| compound | symmetry | system | theory | remark | result |
|---|---|---|---|---|---|
| orthorhombic IrCuAl₂ | Cmme, No. 67 | Al_{Ir}×, 32-atom cell | HSEsol+SOC | - | N(E) within ~0.4 eV of E_F 0.179 states/eV per atom |
| tetragonal W₂Ir₉Pd | P4/mmm, No. 123 | - | r2SCAN+SOC | - | N(E) within ~0.4 eV of E_F 0.637 states/eV per atom |
| tetragonal Ta₂CuAl₅ | P4/mmm, No. 123 | - | PBEsol | - | N(E) within ~0.4 eV of E_F 0.538 states/eV per atom |
| monoclinic GeSi₄C₄Sn | Cm, No. 8 | C_{Si}× (4-fold site), 30-atom cell | r2SCAN | doubtful: the cells may differ in a second way, such as a distortion that only some of them made, so their differences needn't come from the stated change | N(E) within ~0.4 eV of E_F 0.089 states/eV per atom |
| trigonal K₃TiNb₂O₉ | P3̄m1, No. 164 | Ti_{Nb}×, 30-atom cell | mBEEF | - | N(E) within ~0.4 eV of E_F 0.458 states/eV per atom |
| SrLaNiO4 | I4mm | Sn substituting for Ni, 1 in 5 | HSE06 | - | N(E) within ~0.4 eV of E_F 0.028 states/eV per atom; spin polarisation near the Fermi level 100 %; total spin moment m_s of the cell 5 Bohr magnetons; maximum local spin moment 1.257 Bohr magnetons |
| triclinic Ge₂SbSe₃ | P1̄, No. 2 | - | HSEsol | - | N(E) within ~0.4 eV of E_F 0.186 states/eV per atom |
| rhombohedral InGaSb₂ | R3m, No. 160 | In_{Ga}× (site 1 of 2), 32-atom cell | HSE06 | - | N(E) within ~0.4 eV of E_F 0.028 states/eV per atom |
| Ti5ZnGa2 | C2/m | Hg substituting for Zn, 1 in 4 | r2SCAN+D3(BJ) | - | N(E) within ~0.4 eV of E_F 0.892 states/eV per atom |
| tetragonal aluminum | I4/mmm | Bi substitutional, 1 of 36 replaced | HISS | - | N(E) within ~0.4 eV of E_F 0.333 states/eV per atom |
| β-wolfram | - | Co_{W} (14-fold site), 1 in 32 | TM | - | N(E) within ~0.4 eV of E_F 0.472 states/eV per atom; spin polarisation near the Fermi level -2.87 %; total spin moment m_s of the cell 2.023 Bohr magnetons; maximum local spin moment 1.434 Bohr magnetons |
| tetragonal La₂Au₃ZnGa₄ | P4̄m2, No. 115 | La_{Au}× (4-fold site), 30-atom cell | HSE12 | - | N(E) within ~0.4 eV of E_F 0.328 states/eV per atom |
| monoclinic Ca₂Co₃O₈ | C2/m, No. 12 | F_{O} (site 1 of 3), 1 in 16 | r2SCAN | - | N(E) within ~0.4 eV of E_F 0.268 states/eV per atom; spin polarisation near the Fermi level -89.48 %; total spin moment m_s of the cell 5 Bohr magnetons; maximum local spin moment 0.717 Bohr magnetons |
| monoclinic Sc₄AsS₂ | P2₁/m, No. 11 | Si_{As}, 1 in 4 | r2SCAN | - | N(E) within ~0.4 eV of E_F 0.567 states/eV per atom |
| C15 NbCr2 | Fd-3m | Bi substituting for Cr, 1 in 16 | HSE06 | - | N(E) within ~0.4 eV of E_F 0.601 states/eV per atom |
| tetragonal RuCoAl₂ | P4mm, No. 99 | Fe_{Co} (site 3 of 3), 1 in 12 | r2SCAN+rVV10 | - | N(E) within ~0.4 eV of E_F 0.546 states/eV per atom |